{"formula": "Gd3InO", "sg": "Pm-3m", "case": "(221) surface", "xc": "r²SCAN+rVV10", "γ_surf [J/m2]": 1.36}
{"formula": "GdCoGa2 intermetallic", "sg": "Cmmm, No. 65", "case": "(131) facet", "xc": "r²SCAN", "work function φ [eV]": 3.93}